Calculated properties

Task: estimate the WC result for TaW2N3 [P4/mmm].
Answer: E_f -0.9 eV/atom

Task: estimate the r²SCAN result for Zn4CdMgO6 [Pmm2, No. 25].
Answer: directionally averaged hole effective mass (harmonic mean) 0.732 mₑ

Task: estimate the r²SCAN result for ordered In0.25Ga0.75Sb0.25As0.75 [Amm2, No. 38] (at 0.5 GPa) (remark: without LO-TO splitting).
Answer: maximum zone-center phonon frequency (no LO-TO splitting) 254 cm⁻¹

Q: What does WC give for SnAu3Cu2 [C2/m, No. 12] (remark: doubtful: it includes the strain energy of another functional's geometry)?
A: The excess enthalpy over a mechanical mixture of C2/m Cu5Sn and C2/m Au5Sn is -11.15 meV/atom.

Q: What does HSE06 give for SnV4C2Se [P-6m2, No. 187]?
A: The calculated band gap is 0.0 eV.

Task: estimate the PBEsol result for Mg2Cd2HgSeTe4 [Cm] (-3% biaxial strain in the (010) plane) (remark: without LO-TO splitting).
Answer: maximum zone-center phonon frequency (no LO-TO splitting) 292 cm⁻¹

Task: estimate the r²SCAN result for BaSb2Al2O7 [R32, No. 155] (+2.4% uniaxial strain along [11-20]) (remark: without LO-TO splitting).
Answer: maximum zone-center phonon frequency (no LO-TO splitting) 998 cm⁻¹

Task: estimate the r²SCAN result for PbCd3STe3 [P3m1, No. 156].
Answer: mass density 5.681 g/cc, avg. NN distance rNN 2.767 Å, lattice parameter a 4.518 Å, c-axis length 15.87 Å and mean bond length between the Pb site and its 4 nearest neighbours 3.144 Å

Task: estimate the PET-MAD-S 1.6 (machine-learned potential) result for VRhBa2O6 [Fm-3m, No. 225].
Answer: wavenumber of the lowest-lying optical phonon at the Brillouin zone centre (negative if imaginary) 132.6 cm⁻¹, κl,avg (300 K) 6.641 W/m-K and mean κ_lat of the monoisotopic crystal at room temperature 6.658 W/m-K

Task: estimate the r²SCAN result for Bi2AgBa2Li [P-6m2, No. 187].
Answer: mass density 6.685 g/cc, avg. NN distance rNN 3.153 Å, lattice parameter a 4.991 Å, c-axis length 9.298 Å and mean bond length between the Bi site and its 3 nearest neighbours 2.882 Å

Q: What does WC give for YCoAl2 [Cmcm] (+1.5% uniaxial strain along [100])?
A: The calculated band gap is 0.0 eV.

Task: estimate the HSE06 result for LuRb3Br6 [R-3, No. 148].
Answer: cell volume per atom 42 Å3/atom